Simulation summary

DFT-HSE06 predicts that an As dangling bond (backed by two Ga and one In) with added Cl near the interface of Al2O3 on In0.5Ga0.5As(110) (1.0 Å into the In0.5Ga0.5As from interface 2, the lower (110) face of In0.5Ga0.5As against Al2O3) (remark: one site in one model; the passivant doesn't stay bonded at the defect; the defect moves or rebonds away from this site; this method missed its lab check) has an isotropic part of the 75As hyperfine tensor at the atom with the largest spin, charge state -1 of -13.1 MHz.